Within r2SCAN, Pa<sub>2</sub>NiB<sub>10</sub> [Pbam] is found to have a volumetric mass density of 8.35 g/cm3, a ΔE vs. competing phases of -12 meV per atom, an E<sub>coh</sub> of 6.63 eV per atom and a density of states at the Fermi level of 0.42 per eV per atom. Within r2SCAN, Y<sub>2</sub>ScN<sub>2</sub>Cl [P6<sub>3</sub>/mmc] is found to have a transport spin polarisation P<sub>t</sub> (negative for minority spin) of 0.00 %, an ω<sub>p</sub>,min over all directions of 1.66 eV, a maximum plasma frequency over all directions of 3.13 eV, a resistivity–MFP product of 26.5 10⁻¹⁶ Ω m², a resistivity–mean free path product along the most favorable axis of 20.9 10⁻¹⁶ Ω m² and a resistivity–mean free path product along the least favorable axis of 58.4 10⁻¹⁶ Ω m².